LDA (VWN) run on CaZnGa [P63/mmc, #194] finished: DOS within ~0.2 eV of E_F = 0.419 states/eV per atom
hybrid DFT (HSE06) run on ordered Al0.5In0.5N [Pmn21, #31] finished: computed energy gap = 2.2 eV; vs measured: Al0.5In0.5N (alloy, wurtzite, P63mc): optical gap = 2.56 eV (film, sputtered on sapphire, degenerate n-type 10^20-10^21 cm-3, Burstein-Moss shifted)
DFT (LDA) run on H5NCl2 [Imm2, #44] finished: enthalpy of formation = -0.9 eV/atom
PET-OMat-S (machine-learned potential) run on ordered Mg0.4Cd0.2Zn0.4Te [R3m, #160] (remark: without LO-TO splitting) finished: highest phonon wavenumber at q = 0 (without LO–TO splitting) = 273 cm-1